Na2PtZrO5 [Pnma] by r2SCAN => calculated density 6.31 g cm⁻³, cohesion energy 5.08 eV per atom
monoclinic CuTaF8 [P2/c] by r2SCAN+rVV10 => calculated density 5.21 g cm⁻³, E_hull (compound itself excluded from the hull) 28 meV per atom, cohesion energy 4.70 eV per atom
tetragonal AlV2O4 [I41/amd] by r2SCAN+U => calculated density 4.53 g cm⁻³, E_hull (compound itself excluded from the hull) -46 meV per atom, density of states at the Fermi energy 0.11 per eV per atom
trigonal LiZnIn3Bi4 [P3m1] by r2SCAN+rVV10 => calculated density 7.13 g cm⁻³, E_hull (compound itself excluded from the hull) 95 meV per atom, cohesion energy 2.41 eV per atom, density of states at the Fermi energy 0.12 per eV per atom
monoclinic CaFeAs2 [P21/m] by r2SCAN => calculated density 5.06 g cm⁻³, E_hull (compound itself excluded from the hull) -30 meV per atom, cohesion energy 3.86 eV per atom
tetragonal Sn2GeAs4 [P-42c] by r2SCAN+rVV10 => calculated density 5.56 g cm⁻³, E_hull (compound itself excluded from the hull) 35 meV per atom, cohesion energy 3.36 eV per atom
hexagonal LuNbO3 [P63/mcm] by r2SCAN => calculated density 8.13 g cm⁻³, E_hull (compound itself excluded from the hull) 148 meV per atom, cohesion energy 6.96 eV per atom
monoclinic Ga3WN5 [P21] by r2SCAN => calculated density 6.55 g cm⁻³, E_hull (compound itself excluded from the hull) 157 meV per atom, cohesion energy 4.93 eV per atom
Y2FeS4 [Cmc21] by r2SCAN+rVV10 => calculated density 4.16 g cm⁻³, E_hull (compound itself excluded from the hull) 54 meV per atom, cohesion energy 5.53 eV per atom
β-Ge3N4 [P63/m] by r2SCAN => calculated density 5.27 g cm⁻³, E_hull (compound itself excluded from the hull) -155 meV per atom, cohesion energy 4.56 eV per atom [experiment: Ge3N4 (phase not stated): density = 5.25 g/cm³ (300 K)]
Y2IrSe5 [P-1], no spin by r2SCAN+rVV10 => calculated density 7.18 g cm⁻³, cohesion energy 5.01 eV per atom, density of states at the Fermi energy 0.542 per eV per atom
tetragonal BaLa5Ga3 [I4/mmm] by r2SCAN => calculated density 5.79 g cm⁻³, E_hull (compound itself excluded from the hull) 102 meV per atom, cohesion energy 3.75 eV per atom, density of states at the Fermi energy 0.95 per eV per atom
trigonal BaPdSc2O6 [P312] by r2SCAN => calculated density 4.53 g cm⁻³, cohesion energy 5.75 eV per atom
hexagonal ScNi3H [P63/mmc] by r2SCAN => calculated density 7.05 g cm⁻³, E_hull (compound itself excluded from the hull) 1 meV per atom, cohesion energy 4.46 eV per atom, density of states at the Fermi energy 0.20 per eV per atom
orthorhombic Cr2Se3 [Pbcn] by r2SCAN+rVV10 => calculated density 5.88 g cm⁻³, cohesion energy 3.91 eV per atom [experiment: Cr2Se3 (M (monoclinic, I2/m), C2/m): density = 5.8 g/cm³; Cr2Se3 (phase not stated): cohesive energy = 3.47 eV per atom (heats of formation)]
SrCe5Ni3 [P4/mmm] by r2SCAN => calculated density 7.06 g cm⁻³, E_hull (compound itself excluded from the hull) 241 meV per atom, cohesion energy 3.97 eV per atom, density of states at the Fermi energy 1.64 per eV per atom